We ran r2SCAN shifted to the HSE06 gap on monoclinic Sr₂N₂Br [C2/c] and found that its direct absorption at 589 nm is 28 per μm.